First-principles data

## HfTi3N2 (Pmn21), C substituting for N (next to 2 Hf and 4 Ti), 25% C
r²SCAN results
N(E) within ~0.4 eV of EF: 0.493 states/eV per atom

## cubic ordered K0.5Na0.5Ta0.5Nb0.5O3 (F-43m)
LAK results
remark: doubtful: it includes the strain energy of another functional's geometry
formation energy referenced to the Fm-3m phases of K2TaNbO6 and Na2TaNbO6: 2.301 meV atom⁻¹

## trigonal ZnSiN2(11-20) surface (P3m1), 9.1 Å thick film
PBEsol results
E_vac − E_VBM: 5.18 eV

## orthorhombic ordered Sn0.5Si0.5O2(010) surface (Cmmm), 13.0 Å thick film
rigid-ion Morse (force field) results
surface energy per unit area: 1.94 J m⁻²

## monoclinic ordered GaP0.25As0.75(010) surface (Cm), 10.1 Å thick film
HSE06@PBE results
E_vac − E_VBM: 5.40 eV

## InGa2AsSb2 (P3m1), (11-20) surface, 8.8 Å film
PBE results
calculated band-gap energy: 0.74 eV

## monoclinic Al6P4AsSb (Cm), Se-on-P substitution (site 2 of 4), substitution level 1/12
r²SCAN results
remark: doubtful: it includes the strain energy of another functional's geometry
substitutional energy: 0.86 eV

## MnSb, thin film exposing the (10-10) face, ≈10 Å thick, Sb → P substitution at the outermost Sb sites
LDA results
work function φ: 4.84 eV

## orthorhombic Al2SiO5(001) surface (Cmcm), 9.1 Å thick film
PBEsol results
average nearest-neighbor distance: 1.727 Å
slab thickness d between the centres of the outermost atoms: 7.381 Å
shortest interatomic distance d_min: 1.599 Å

## trigonal LuCuNI (P3m1)
PBEsol results
volume: 19.5 Å³/atom

## orthorhombic ordered Sr0.5Ca0.5H2(100) surface (Pmn21), 3.7 Å thick film
PBE results
CBM depth below vacuum: 1.72 eV

## BiSbSe2Te (P2/m), sheet, 2 layers
LDA results
harmonic mean of the directional hole effective masses: 0.259 m0

## rhombohedral ordered InP0.5As0.5(11-20) surface (R3m), 4.2 Å thick film
PBEsol results
E_vac − E_VBM: 5.24 eV

## MgZnO2 (P4/mmm), Cu substituting for Zn, under -1.5% of biaxial strain in the (001) plane, 1 in 8
revPBE results
substitutional energy: 2.20 eV

## triclinic In2Ga3AlAs3P3 (P1)
PBE results
harmonic mean of the directional hole effective masses: 0.130 m0
formation energy referenced to the C2 phases of In2Ga3AlAs6 and In2Ga3AlP6: 4.975 meV atom⁻¹

## hexagonal ordered AlSe0.5S0.5 (P63mc), two-dimensional crystal, layer number N = 1
PBE+D3 results
remark: doubtful
conduction-band effective mass: 0.55 m0

## monoclinic Zr2O2STe (P21)
r²SCAN results
remark: doubtful: it includes the strain energy of another functional's geometry
enthalpy of formation: -2.47 eV/atom

## ferroelectric LiNbO3 (R3c)
PBEsol results
calculated band-gap energy: 3.50 eV
lab value: optical gap 3.79 eV

## In2Al3As2Sb3 (Cm), neutral As-on-In antisite (next to 4 Sb), 30-atom cell
PBEsol results
calculated largest energy gap near the Fermi level: 0.582 eV
calculated HOMO-LUMO energy gap ΔEHL: 0.582 eV

## hexagonal ZrWN2(11-20) surface (P-6m2), 3.6 Å thick film
r²SCAN results
work function φ: 2.96 eV

## WC-type VN(11-20) surface (P-6m2), 8.2 Å thick film
RPBE results
N(E) within ~0.2 eV of EF: 0.641 states/eV per atom

## rhombohedral TiMoC2(11-20) surface (R-3m), 9.1 Å thick film
r²SCAN results
average nearest-neighbor distance: 2.100 Å
slab thickness d between the centres of the outermost atoms: 7.714 Å
shortest interatomic distance d_min: 2.017 Å

## LiNO2 (Imm2)
PBEsol results
calculated band-gap energy: 2.10 eV

## InScAlN3 (Cm)
LAK results
calculated band-gap energy: 2.41 eV